Calculated properties

WNbSi3C5 (P3m1) by RPA@r²SCAN => E_f 0.13 eV/atom
Cd3ZnHg2O6 (C2/m), C2/m-ordered, unlike-pair fraction 33% by PBEsol => E_f -0.85 eV/atom
MnIrNiAl (Pmmm) by PET-OMat-S (machine-learned potential) (remark: doubtful: it relaxed to a cell whose proportions differ from the given one's by over 8%) => E_f -0.49 eV/atom
Rb2K2Pb2SnSi (Amm2) by r2SCAN => E_f -0.05 eV/atom